{"formula": "Ca7Zr2Mg metallic glass", "xc": "DFT-r2SCAN", "remark": "a learned potential made the glass; the alloy has partly unmixed; this method failed its lab check", "total thermal conductivity at 100 K [W m⁻¹ K⁻¹]": 2.46, "total thermal conductivity at 150 K [W m⁻¹ K⁻¹]": 3.57, "total thermal conductivity at 200 K [W m⁻¹ K⁻¹]": 4.66, "total thermal conductivity at 250 K [W m⁻¹ K⁻¹]": 5.75, "total thermal conductivity at 400 K [W m⁻¹ K⁻¹]": 9.03, "total thermal conductivity at 500 K [W m⁻¹ K⁻¹]": 11.2}
{"formula": "WTi metallic glass (atomic ratio W:Ti = 72:28)", "xc": "DFT-r2SCAN", "remark": "a learned potential made the glass; some cells are partly ordered; this method failed its lab check", "total thermal conductivity at 600 K [W m⁻¹ K⁻¹]": 10.7}
{"formula": "amorphous W69Y31", "xc": "DFT-r2SCAN", "remark": "a learned potential made the glass; this method failed its lab check", "total thermal conductivity at 600 K [W m⁻¹ K⁻¹]": 9.10}
{"formula": "a-ZrAlN (atomic ratio Zr:Al:N = 50:19:31)", "xc": "DFT-r2SCAN", "remark": "a learned potential made the glass; this method failed its lab check", "total thermal conductivity at 100 K [W m⁻¹ K⁻¹]": 1.25, "total thermal conductivity at 150 K [W m⁻¹ K⁻¹]": 1.75, "total thermal conductivity at 200 K [W m⁻¹ K⁻¹]": 2.21, "total thermal conductivity at 250 K [W m⁻¹ K⁻¹]": 2.65, "total thermal conductivity at 400 K [W m⁻¹ K⁻¹]": 3.97, "total thermal conductivity at 500 K [W m⁻¹ K⁻¹]": 4.89}
{"formula": "Pd4Si metallic glass", "xc": "DFT-r2SCAN", "remark": "a learned potential made the glass; this method failed its lab check", "total thermal conductivity at 600 K [W m⁻¹ K⁻¹]": 16.9}
{"formula": "amorphous Zr50Si31Al19", "xc": "DFT-r2SCAN", "remark": "a learned potential made the glass; this method failed its lab check", "total thermal conductivity at 600 K [W m⁻¹ K⁻¹]": 7.16}
{"formula": "amorphous W68Si32", "xc": "DFT-r2SCAN", "remark": "a learned potential made the glass; this method failed its lab check", "total thermal conductivity at 600 K [W m⁻¹ K⁻¹]": 9.07}
{"formula": "ZrCu metallic glass (atomic ratio Zr:Cu = 62:38)", "xc": "DFT-r2SCAN", "remark": "a learned potential made the glass; this method failed its lab check", "total thermal conductivity at 100 K [W m⁻¹ K⁻¹]": 2.02, "total thermal conductivity at 150 K [W m⁻¹ K⁻¹]": 2.84, "total thermal conductivity at 200 K [W m⁻¹ K⁻¹]": 3.62, "total thermal conductivity at 250 K [W m⁻¹ K⁻¹]": 4.39, "total thermal conductivity at 400 K [W m⁻¹ K⁻¹]": 6.70, "total thermal conductivity at 500 K [W m⁻¹ K⁻¹]": 8.26}